First-principles data

When WNb3S7Se (space group P3m1) (at 3 GPa) is calculated with rev-vdW-DF2 (remark: doubtful), the density of states within about 0.4 eV of the Fermi level is 0.532 states/eV per atom.

We ran PW91 on Co3S4 (space group Fd-3m) and found that its density of states within about 0.4 eV of the Fermi level is 0.680 states/eV per atom.

We ran PBEsol on Cu2SSe (space group P3m1) (+1% biaxial strain in the (0001) plane) and found that its density of states within about 0.4 eV of the Fermi level is 0.331 states/eV per atom, its energy relative to the unstrained cell is 1.882 meV/atom and its mean in-plane stress, positive in tension is 1.813 GPa.

When CoRh2CuAl8 (space group Cmmm) (-3% biaxial strain in the (100) plane, other dimensions held) is calculated with PBE, the density of states within about 0.4 eV of the Fermi level is 0.412 states/eV per atom, the energy relative to the unstrained cell is 25.63 meV/atom and the mean in-plane stress, positive in tension is -8.908 GPa.